| Formula | Symmetry | Theory | Remark | Mixing enthalpy with respect to Pm-3m Sc3InC and Pm-3m Sc3SnC [meV/atom] |
|---|---|---|---|---|
| Sc6InSnC2 | No. 225 | r²SCAN | doubtful: it includes the strain energy of another functional's geometry | -11.26 |